With HSE12s, we obtain for the (110) surface of cubic rubidium magnesium cadmium fluoride (Rb$_2$MgCdF$_6$) (#225) (film thickness 9.0 Å) an ionization potential of 8.86 eV. With HSE, we obtain for the (010) face of Ga2SSeTe (Cm, monoclinic) (9.7 Å slab) an ionization potential of 6.06 eV. With HSE, we obtain for the (100) surface of orthorhombic rubidium thallium fluoride (RbTl$_2$F$_7$) (#65) (film thickness 10.3 Å) an ionization potential of 9.76 eV. With HSE03, we obtain for the (010) surface of AgCd2GaSe4 (Cm) (10.4 Å film) an ionization potential of 5.91 eV. Calculations on the tetragonal Rb$_2$PdBr$_4$Cl$_2$(101) surface (#139) (film thickness 5.9 Å) with HSE yield an ionization potential of 6.97 eV. Calculations on a 2D sheet of In$_3$Ga$_3$STe$_5$ with r²SCAN (remark: doubtful) yield an ionization potential of 5.42 eV. With DFT-LDA, we obtain for a 2D sheet of monoclinic hafnium zirconium selenide (Hf$_2$ZrSe$_6$) (#12) (layer count 2) an ionization potential of 5.74 eV. Calculations on a (001)-oriented film of zirconium sulfide (ZrS$_2$) (roughly 13 Å in thickness, outermost S sites occupied by Te) with HISS+SOC (remark: doubtful: the k-points may have missed a band edge, or a crossing of bands) yield an ionization potential of 5.16 eV. Calculations on the tetragonal Ba$_2$MgS$_2$I$_2$(100) surface (#139) (film thickness 7.4 Å) with GGA-PBEsol yield an ionization potential of 4.18 eV. Calculations on the trigonal Si$_4$CGe$_3$(11-20) surface (#156) (film thickness 9.2 Å) with GGA-PBEsol yield an ionization potential of 4.82 eV. With MS-B86bl, we obtain for the (110) surface of monoclinic indium titanium oxide (In$_2$Ti$_2$O$_7$) (#12) (film thickness 5.2 Å) an ionization potential of 7.00 eV. With r2SCAN+SOC, we obtain for the (001) surface of orthorhombic lanthanum tungsten nitride (La$_2$WN$_4$) (#70) (film thickness 9.8 Å) an ionization potential of 5.06 eV.